{"formula": "MgCdTe2", "sg": "Amm2", "case": "at 300 K", "xc": "r²SCAN+rVV10", "median phonon group velocity (heat-carrying modes, minimum-κ direction) [km s⁻¹]": 0.87, "median heat-carrier lifetime in the least thermally conductive direction [ps]": 54}